Formula	Symmetry	System	Functional	Remark	Result
Cd$_{5}$PbSSe$_{5}$	R3	at the lattice parameters of Cd$_{5}$HgSSe$_{5}$	r²SCAN0	doubtful: a control may not isolate what it is meant to, or may not be quite as described	calculated E$_{gap}$ 1.94 eV
Cu4Si	I4/m	+1.5% uniaxial strain along [001]	DFT-r2SCAN	-	lowest zone-center optical phonon frequency (negative if imaginary) 131.3 cm^-1
BaScB2O6	R-3	-	DFT-r2SCAN	-	elastic stiffness constant C$_{33}$ 86.74 GPa; elastic stiffness constant C$_{44}$ 12.63 GPa; ν$_{H}$ 0.350; longitudinal sound speed in the polycrystalline material 5.672 km s⁻¹; transverse elastic wave velocity in the polycrystal 2.725 km s⁻¹; θ$_{D}$ from elastic constants 387.1 K
Sr2Ru4Si3Ge	Amm2	at 7.5 GPa	DFT-HSE06	-	density of states within about 0.2 eV of the Fermi energy 0.151 states/eV per atom
Nb2Ga	P-62m	on the lattice of Nb2Si	DFT-r2SCAN	-	average nearest-neighbour interatomic distance 2.637 Å; average distance from the Ga site to its first coordination shell 2.678 Å
Al$_{2}$As$_{3}$In$_{3}$P$_{2}$	Imm2	[100], [001] shear strain component = +4.5%	MACE-MPA-0 (machine-learned potential)	-	E$_{strain}$ 6.626 meV/atom; stress in shear 1.826 GPa
Ca$_{2}$Ni$_{2}$Zn	Immm	+1.6% (100) biaxial strain	HSEsol	-	calculated E$_{gap}$ 0.00 eV
BaIn$_{4}$S$_{4}$Se$_{4}$Sr	C222	under an applied pressure of 4 GPa	DFT-PBEsol	-	lowest zone-center optical phonon frequency (negative if imaginary) 30.84 cm^-1
Zr3Ti3Ga2P	P-62m	-	DFT-r2SCAN	-	ρ$_{calc}$ 6.088 g/cm3; average nearest-neighbour interatomic distance 2.667 Å; unit cell dimension a 7.120 Å; cell parameter along the c axis 3.652 Å; avg. NN distance at the Ga site (9 neighbors) 2.817 Å
V6Mo3ZnSn2	Immm	-	MACE-MPA-0 (machine-learned potential)	-	VRH shear modulus G 33.46 GPa; polycrystalline Young's modulus (Hill) 94.51 GPa; ν$_{H}$ 0.412; longitudinal sound speed in the polycrystalline material 5.205 km s⁻¹; transverse elastic wave velocity in the polycrystal 2.010 km s⁻¹; θ$_{D}$ from elastic constants 275.3 K
Al$_{4}$O$_{10}$TiZr	Amm2	-	DFT-HSE06	-	lowest zone-center optical phonon frequency (negative if imaginary) 74.56 cm^-1
K$_{2}$Li$_{2}$O$_{4}$Pt	C2/m	under uniaxial strain of +1% in the [001] direction	DFT-PBEsol	-	cell volume per atom 12.0 Å3/atom
Pb$_{4}$S$_{3}$Se$_{2}$Sn	Imm2	-3% (100) biaxial strain	r²SCAN+SOC	-	cell volume per atom 26.2 Å3/atom
RuSc$_{2}$Zn$_{2}$	I4/mmm	-	r²SCAN+SOC	-	calculated E$_{gap}$ 0.00 eV
BeCdSSe	Pmn2$_{1}$	+0.8% (001) biaxial strain	DFT-HSE06	-	calculated E$_{gap}$ 2.97 eV
CdSe$_{2}$Te$_{2}$Zn$_{3}$	R3m	under uniaxial strain of +0.75% in the [11$\bar{2}$0] direction	WC	-	E$_{strain}$ 0.214 meV/atom; stress along the uniaxial loading direction (positive for tension) 0.351 GPa